## OH adsorbed on Rh(111) precovered with 1.3 hfac per nm², 1.57 nm² cell, hfac: hexafluoroacetylacetonate
optB88-vdW//rev-vdW-DF2 results
remark: the same calculation in rev-vdW-DF2 missed its lab check on clean surfaces; the clean surface's cell may differ in width
change in adsorption energy from the clean surface (positive if weaker): -0.18 eV

## amorphous Ga-Zn-O with Ga:Zn = 2:1, O atom (bonded to 3 Ga; 2.83 Å from the defect) at an O vacancy holding two H (charge +2; as one H on metal and a hydroxyl; the missing O was bonded to 2 Ga and 1 Zn; nearest metals Ga at 1.7 Å, Zn at 2.0 Å, Ga at 2.5 Å, Zn at 2.9 Å and Ga at 3.1 Å)
r2SCAN results
remark: not checked against measurements; a learned potential made the glass; includes a lasting rearrangement of the glass; without the cell's charged background, about 0.2 eV higher per unit of positive charge; with the core hole its sign may differ
initial-state O 1s binding-energy shift (relative to its element's mean in the defect-free film): 0.10 eV
initial-state O 1s binding-energy shift (relative to the same atom without the defect): 0.00 eV

## encounter complex in the gas-phase protolytic reaction of Mo(NH2)2F4 with NH3 yielding Mo(NH2)3F3 and HF, singlet
ωB97X-D3(BJ) results
Mo-F distance (bond that the reaction breaks): 1.94 Å
Mo-F Mayer bond order (bond that the reaction breaks): 0.75
H-N distance (bond that the reaction breaks): 1.01 Å
H-N Mayer bond order (bond that the reaction breaks): 0.96
Mo-N distance (bond that the reaction forms): 2.29 Å
Mo-N Mayer bond order (bond that the reaction forms): 0.51

## SiMe3Cl adsorbed on hydroxylated monoclinic ZrO2(-111), with 2.3 terminal OH, 2.3 bridging OH and 2.3 H2O per nm², coverage 0.75 per nm², intact
r2SCAN+rVV10 results
remark: not checked against measurements; at best metastable, as a reacted form is lower in r2SCAN+rVV10
adsorption energy (negative if bound): -0.68 eV

## GaAs, Bi substituting for Ga, in its lowest form at each charge
r2SCAN results
relaxation volume (charge 0): 24.1 Å³
slope of the formation energy with tensile biaxial strain in the (001) plane (charge 0): -125 meV/%
slope of the formation energy with tensile strain under uniaxial stress along [110] (charge 0): -61 meV/%

## TaN [Fm-3m], cleavage fracture on (110) planes, cut between atomic planes 1.55 Å apart, with Ta and N outermost on both sides
PBEsol on rescaled r2SCAN geometries results
remark: not checked against measurements; may be of another magnetic state; in r2SCAN the structure is unstable, or nearly so, even before it's strained; the slab has begun to turn into another phase
rigid work of separation (both faces together, unrelaxed): 5.41 J/m²

## reaction Ni(CH2CHCH2)Cp(g) + 7/2 AlH3(N(CH3)3)(g) → NiAl3(s) + 1/2 AlCp(g) + 1/2 CpH(g) + 7/2 N(CH3)3(g) + C2H4(g) + 7/2 H2(g) + CH4(g)
ωB97M(2) with measured sublimation enthalpies and rev-vdW-DF2's formation energy of the solid results
remark: the same calculation in ωB97M-V missed its lab check
reaction enthalpy at 298 K: -0.78 eV

## bare In0.5Ga0.5As(110) surface, O atom (bonded to H and O, and to Ga of the surface) of intact adsorbed H2O2, coverage 0.69 per nm²
r2SCAN+rVV10 results
remark: the alloy is an ordered stand-in; at best metastable, as a reacted form is lower
bond length O-H: 0.99 Å
bond length O-O: 1.45 Å
bond length O-Ga (to the surface): 2.15 Å
height above the adsorbate-free surface's top heavy atom: 1.0 Å

## amorphous In-Ga-O with In:Ga = 1:1, O atom (neighbours Ga at 1.96 Å (which has 4 O), Ga at 2.00 Å (4 O), In at 2.15 Å (5 O), In at 2.23 Å (6 O); 2.98 Å from the defect) at an O vacancy (charge +2; the missing O was bonded to 1 In and 2 Ga; nearest metals In at 2.2 Å, Ga at 2.4 Å, Ga at 2.8 Å, In at 2.9 Å and In at 3.4 Å)
LAK ΔSCF on r2SCAN geometries results
remark: not checked against measurements; a learned potential made the glass; includes a lasting rearrangement of the glass; without the cell's charged background, about 0.2 eV higher per unit of positive charge
core-level O 1s binding-energy shift (relative to its element's mean in the defect-free film): 1.03 eV

## amorphous In-Ga-O with In:Ga = 2:1, O atom (bonded to 3 In and 1 Ga; 2.74 Å from the defect) at an O vacancy holding one H (charge +1; as H on metal; the missing O was bonded to 4 In; nearest metals In at 2.0 Å, In at 2.2 Å, In at 2.3 Å, In at 2.6 Å and In at 3.6 Å)
LAK on r2SCAN geometries results
remark: such values missed their lab check; a learned potential made the glass
quadrupole coupling C_Q of ¹⁷O: 2.60 MHz

## Bi [R-3m], cleavage fracture on (11-20) planes, A7 structure, with a stepped cut in a cell of 7.85 × 8.69 Å at 108°
r2SCAN+rVV10 on r2SCAN geometries results
remark: not checked against measurements; may depend on the slab's thickness
relaxed work of separation (both faces together, for the lowest structure found in r2SCAN): 1.144 J/m²

## decomposition Mo(C6H6)2* → Mo(C6H6)* + C6H6* on MoSi2(110) (tetragonal, Mo/Si-terminated)
RPBE//rev-vdW-DF2 results
remark: DFT didn't follow the whole path
energy of the transition state relative to the gas-phase reactant: 2.20 eV